Simulation summary

Crystal	Space group	Theory	r2SCAN band gap without spin-orbit coupling [eV]	expt.
Cs2 Ge2 O7 Sn2	P-3m1	DFT (r2SCAN)	3.17	-
As2 Cs2 Li1 Sc1	Ibam	DFT (r2SCAN)	1.38	-
Ca1 Cu1 S1 Se2 Y1	Cmcm	DFT (r2SCAN)	1.33	-
As3 Cs1 Si3	Pbam	DFT (r2SCAN)	1.51	-
CaIr2P2	P3221	DFT (r2SCAN)	0.48	-
magnesium telluride	Cmcm	DFT (r2SCAN)	2.95	MgTe (zincblende, F-43m): band gap 3.4 eV (direct, low temperature)
Sr4NF5	Immm	DFT (r2SCAN)	1.91	-
C8H6FNO	P2_1	DFT (r2SCAN)	3.29	-
Fr4 Hg1 Sb2	R-3m	DFT (r2SCAN)	0.80	-
bromine(III) fluoride	Cmc2_1	DFT (r2SCAN)	2.77	-
As4 Mg3 Si2	C2/c	DFT (r2SCAN)	1.04	-
B1 Cd1 H1 O3	P2_1/c	DFT (r2SCAN)	3.41	-
Ga4B6O15	R3	DFT (r2SCAN)	5.41	-
Br2 Cs1 F7	P2_1/c	DFT (r2SCAN)	3.23	-
Mg1 N2 Ti1	I4_1/amd	DFT (r2SCAN)	0.12	-
Bi1 Cl8 Pb2 Rb1	P2/m	DFT (r2SCAN)	3.22	-